At the DFT (r2SCAN) level, Ca2Pt4Ge3Sb [P-4m2] shows a Re(ε) at 633 nm of -9.0 and an imaginary part of the relative permittivity at 633 nm of 13.

At the DFT (r2SCAN) level, Zr₆CoSn₂ [P6̄2m, No. 189] shows a Re(ε) at 633 nm of 0.32 and an imaginary part of the relative permittivity at 633 nm of 18.

According to r²SCAN+rVV10, Sn₅Te₄Se [I4/mmm, No. 139] has a principal component of the electric field gradient at the selenium site of 2.20 ×10²¹ V/m² and an EFG asymmetry parameter η at the Se site of 0.00.

At the DFT (r2SCAN) level, potassium dioxide (KO₂) [C2/c, No. 15] shows a separation of the two highest valence bands in the VBM spin channel of 0.00 eV.

According to DFT (r2SCAN), CaMgPd₄Sn₂ [R3̄m, No. 166] has an unscreened plasma energy of the conduction electrons of 6.27 eV, a minimum unscreened ħω_p over polarizations of 5.45 eV, a lowest plasmon energy of 12.26 eV, a negative of the ratio of the real to the imaginary part of the permittivity at 633 nm of 0.65, a solar absorptance of an opaque sample of 35 % and a luminous transmittance T_lum for a 10 nm thin film of 46 %.

According to DFT (r2SCAN), Sr3Fe2Cu2As4 [P2/c] has a PDOS(EF) of strontium 4d orbitals per eV per atom of Sr of 0.10, a PDOS(EF) of iron 3d orbitals per eV per atom of Fe of 0.48, a PDOS(EF) of copper 3d orbitals per eV per atom of Cu of 0.054, a PDOS(EF) of arsenic 4s orbitals per eV per atom of As of 0.003 and a PDOS(EF) of arsenic 4p orbitals per eV per atom of As of 0.080.

According to DFT (r2SCAN), copper(I) arsenide (Cu₃As) [Pmmn, No. 59] has an absorption cross section per unit volume of a small sphere in water from 400 to 700 nm of 13 μm²/μm³ and an absorption cross section per unit volume of a small sphere in water from 700 to 1350 nm of 3.7 μm²/μm³.

According to r²SCAN+U, Sr₄CoRe₂O₁₂ [R3̄m, No. 166] has a density ρ of 6.80 g/cm3.

According to r²SCAN+U, Bi₂MgMnO₆ [R3, No. 146] has a Bi 6s electron count per atom (filled states) of 1.8, a centre of gravity of the occupied Bi 6s states with respect to the top of the valence band of -8.36 eV, a Bi 6p electron count per atom (filled states) of 1.3, a centre of gravity of the occupied Bi 6p states with respect to the top of the valence band of -3.62 eV, a Mn 3d electron count per atom (filled states) of 4.8 and a centre of gravity of the occupied Mn 3d states with respect to the top of the valence band of -4.06 eV.

At the DFT (r2SCAN) level, LaCoAl4 [Pmma] shows a plasma frequency of 1.66 eV, an rms electron group velocity at EF of 3.17 ×10⁵ m/s, a ρ·λ of 64.9 ×10⁻¹⁶ Ω m², a smallest intraband plasma frequency of 1.48 eV, an ωp,max of 1.88 eV and a resistivity–mean free path product along the best axis of 56.3 ×10⁻¹⁶ Ω m².

At the DFT (r2SCAN) level, Na₂BaHgF₈ [P2/m, No. 10] shows a Hg–F nearest-neighbor distance of 2.09 Å, a Na–F nearest-neighbor distance of 2.37 Å and a Ba–F nearest-neighbor distance of 2.56 Å.

According to DFT (r2SCAN), Sc₅GaAl₄ [P4/mmm, No. 123] has an absorption cross section per unit volume of a small sphere in water from 400 to 700 nm of 14 μm²/μm³ and an absorption cross section per unit volume of a small sphere in water from 700 to 1350 nm of 3.0 μm²/μm³.